{"formula": "NiSrGe2", "sg": "Cmcm", "case": "r²SCAN geometry, c < a < b setting", "xc": "HSE06", "specific Sharvin conductance, (111) plane [×10¹⁵ S/m²]": 0.563}
{"formula": "In3Ir", "sg": "Pnma", "case": "r²SCAN geometry, c < a < b setting", "xc": "LAK", "specific Sharvin conductance, (001) plane [×10¹⁵ S/m²]": 0.340, "specific Sharvin conductance, (100) plane [×10¹⁵ S/m²]": 0.335, "specific Sharvin conductance, (010) plane [×10¹⁵ S/m²]": 0.364, "specific Sharvin conductance, (110) plane [×10¹⁵ S/m²]": 0.329, "specific Sharvin conductance, (101) plane [×10¹⁵ S/m²]": 0.324, "specific Sharvin conductance, (011) plane [×10¹⁵ S/m²]": 0.332}
{"formula": "Al3Hf2", "sg": "Fdd2", "case": "r²SCAN geometry, c < a < b setting", "xc": "PBEsol", "specific Sharvin conductance, (111) plane [×10¹⁵ S/m²]": 0.448}
{"formula": "Zn4Pd4La3", "sg": "Immm", "case": "relaxed using the r2SCAN functional, a the shortest axis and c the longest", "xc": "HSE06", "specific Sharvin conductance, (001) plane [×10¹⁵ S/m²]": 0.326, "specific Sharvin conductance, (100) plane [×10¹⁵ S/m²]": 0.487, "specific Sharvin conductance, (010) plane [×10¹⁵ S/m²]": 0.385, "specific Sharvin conductance, (110) plane [×10¹⁵ S/m²]": 0.482, "specific Sharvin conductance, (101) plane [×10¹⁵ S/m²]": 0.483, "specific Sharvin conductance, (011) plane [×10¹⁵ S/m²]": 0.375}
{"formula": "Ni3N", "sg": "P6322", "case": "r2SCAN structure", "xc": "r2SCAN", "specific Sharvin conductance, (0001) plane [×10¹⁵ S/m²]": 0.680, "specific Sharvin conductance, (10-10) plane [×10¹⁵ S/m²]": 0.412, "specific Sharvin conductance, (11-20) plane [×10¹⁵ S/m²]": 0.414, "specific Sharvin conductance, (10-11) plane [×10¹⁵ S/m²]": 0.553}
{"formula": "Ru2Lu3Ge3", "sg": "Cmcm", "case": "relaxed using the r2SCAN functional, a the shortest axis and c the longest", "xc": "r²SCAN+SOC", "specific Sharvin conductance, (001) plane [×10¹⁵ S/m²]": 0.152, "specific Sharvin conductance, (100) plane [×10¹⁵ S/m²]": 0.307, "specific Sharvin conductance, (010) plane [×10¹⁵ S/m²]": 0.200, "specific Sharvin conductance, (110) plane [×10¹⁵ S/m²]": 0.291, "specific Sharvin conductance, (101) plane [×10¹⁵ S/m²]": 0.297, "specific Sharvin conductance, (011) plane [×10¹⁵ S/m²]": 0.184}
{"formula": "FeB-type TiSi", "sg": "Pnma", "xc": "r²SCAN+SOC", "remark": "not checked against measurements", "specific Sharvin conductance, (111) plane [×10¹⁵ S/m²]": 0.241, "orientation-averaged ballistic conductance per unit area [×10¹⁵ S/m²]": 0.238}
{"formula": "CoW2B2", "sg": "Immm", "xc": "HSE06", "remark": "not checked against measurements; this method has a lower state, which isn't used", "specific Sharvin conductance, (111) plane [×10¹⁵ S/m²]": 0.731, "orientation-averaged ballistic conductance per unit area [×10¹⁵ S/m²]": 0.728}
{"formula": "Ti3O", "sg": "P-31c", "case": "geometry optimized at the r²SCAN level", "xc": "HSE06", "specific Sharvin conductance, (0001) plane [×10¹⁵ S/m²]": 0.203, "specific Sharvin conductance, (10-10) plane [×10¹⁵ S/m²]": 0.121, "specific Sharvin conductance, (11-20) plane [×10¹⁵ S/m²]": 0.123, "specific Sharvin conductance, (10-11) plane [×10¹⁵ S/m²]": 0.148}
{"formula": "In5Y3", "sg": "Cmcm", "case": "r2SCAN-relaxed structure, b < a < c", "xc": "r²SCAN+SOC", "specific Sharvin conductance, (111) plane [×10¹⁵ S/m²]": 0.305}
{"formula": "alpha-Zr", "case": "geometry optimized at the r²SCAN level", "xc": "LAK", "specific Sharvin conductance, (0001) plane [×10¹⁵ S/m²]": 0.559, "specific Sharvin conductance, (10-10) plane [×10¹⁵ S/m²]": 0.461, "specific Sharvin conductance, (11-20) plane [×10¹⁵ S/m²]": 0.476, "specific Sharvin conductance, (10-11) plane [×10¹⁵ S/m²]": 0.493}
{"formula": "β-Al3Y", "case": "geometry optimized at the r²SCAN level", "xc": "r²SCAN+SOC", "specific Sharvin conductance, (0001) plane [×10¹⁵ S/m²]": 0.404, "specific Sharvin conductance, (10-10) plane [×10¹⁵ S/m²]": 0.377, "specific Sharvin conductance, (11-20) plane [×10¹⁵ S/m²]": 0.383, "specific Sharvin conductance, (10-11) plane [×10¹⁵ S/m²]": 0.385}
{"formula": "BaNiSn3", "sg": "I4mm", "case": "r2SCAN structure", "xc": "PBEsol", "specific Sharvin conductance, (001) plane [×10¹⁵ S/m²]": 0.305, "specific Sharvin conductance, (100) plane [×10¹⁵ S/m²]": 0.408, "specific Sharvin conductance, (110) plane [×10¹⁵ S/m²]": 0.400, "specific Sharvin conductance, (101) plane [×10¹⁵ S/m²]": 0.404, "specific Sharvin conductance, (111) plane [×10¹⁵ S/m²]": 0.398}
{"formula": "IrLaGe", "sg": "I4_1md", "case": "geometry optimized at the r²SCAN level", "xc": "LAK", "specific Sharvin conductance, (001) plane [×10¹⁵ S/m²]": 0.168, "specific Sharvin conductance, (100) plane [×10¹⁵ S/m²]": 0.219, "specific Sharvin conductance, (110) plane [×10¹⁵ S/m²]": 0.217, "specific Sharvin conductance, (101) plane [×10¹⁵ S/m²]": 0.222, "specific Sharvin conductance, (111) plane [×10¹⁵ S/m²]": 0.220}
{"formula": "B2 AlNi", "xc": "PBEsol", "remark": "not checked against measurements", "specific Sharvin conductance, (001) plane [×10¹⁵ S/m²]": 0.993, "specific Sharvin conductance, (110) plane [×10¹⁵ S/m²]": 1.03, "specific Sharvin conductance, (111) plane [×10¹⁵ S/m²]": 1.08, "orientation-averaged ballistic conductance per unit area [×10¹⁵ S/m²]": 1.04}
{"formula": "La3Se4", "sg": "I-43d", "case": "geometry optimized at the r²SCAN level", "xc": "HSE06", "remark": "without dispersion, so weakly bound layers or chains may lie too far apart", "specific Sharvin conductance, (001) plane [×10¹⁵ S/m²]": 0.283, "specific Sharvin conductance, (110) plane [×10¹⁵ S/m²]": 0.289, "specific Sharvin conductance, (111) plane [×10¹⁵ S/m²]": 0.304}